At the r2SCAN level, the (110) surface of clinoenstatite (magnesium metasilicate) (top layer 2 O, then 2 Mg) shows a Δz of surface O (positive away from the slab center) of 0.05 Å. According to r2SCAN, the (101) surface of Ba2PdGa10 in I4/mmm, tetragonal (top layer Ga, then Ga, Ga, Ga and Ba) has a Δz of surface Ga (positive away from the slab center) of -0.15 Å.